Fe8Co2Si (space group #12), (100) surface plane, d_slab = 20.6 Å | HSE06 hybrid DFT (remark: doubtful: it includes the strain energy of another functional's geometry) | γ_surf 2.40 J/m2
ZrTi4Fe5 (space group #123), (110) surface plane, d_slab = 4.2 Å | MACE-MPA-0 (machine-learned potential) | γ_surf 2.07 J/m2
Ba4Au3 (space group #2), La substitutional on Ba (5-fold site), site fraction 1/20 | r2SCAN meta-GGA | lattice parameter along the a axis 4.765 Å | lattice constant b 8.164 Å | lattice constant c 8.890 Å | mean distance between the dopant and its 5 nearest neighbours 3.090 Å | ΔV_atom/V_atom -1.216 %
Hg5ZnS6 (space group #156), Cd substitutional on Hg (site 2 of 5), site fraction 1/20 | PET-OMat-S (machine-learned potential) | substitution energy -1.04 eV